Simulation summary

At the LC-ωPBE level, MgVO₂ (space group C2/m, no. 12) (under uniaxial strain of +2% in the [100] direction) shows a cell volume per atom of 9.7 Å³ per atom.

At the HSE06 level, HfRuRhGa (space group F4̄3m, no. 216) (+4.5% equibiaxial strain in (001)) shows a cell volume per atom of 16.0 Å³ per atom.

At the r2SCAN+D3(BJ)-ATM level, Y₂GeSi₂ (space group Immm, no. 71) shows a cell volume per atom of 20.5 Å³ per atom.

At the SOGGA11 level, zinc-blende Si₀.₅Ge₀.₅ shows a cell volume per atom of 21.2 Å³ per atom.

At the PET-MAD-S 1.6 (machine-learned potential) level, Mg2TeSe (space group P4/mmm) shows a cell volume per atom of 23.5 Å³ per atom.

At the HISS level, Ni₂AuCu (space group C2/m, no. 12) (remark: doubtful) shows a cell volume per atom of 13.6 Å³ per atom.

At the r²SCAN level, Al₅N₂PAs₂ (space group R3m, no. 160) (external pressure of 4 GPa) shows a cell volume per atom of 16.4 Å³ per atom.

According to r2SCAN+D4, Cd3S2Te (space group I-4m2) has a cell volume per atom of 28.1 Å³ per atom.